First-principles data

1. rutile NiF$_2$: PBEsol+U ε(0) 5.2
2. monoclinic CaO$_2$ (C2/c): r2SCAN meta-GGA ε(0) 8.3
3. rhombohedral BiSbTe$_3$ (R3m): r2SCAN and r2SCAN+rVV10 ε(0) 105.0
4. monoclinic Sn(NH$_2$)$_2$F$_2$ (C2/m): r2SCAN and r2SCAN+rVV10 ε(0) 6.1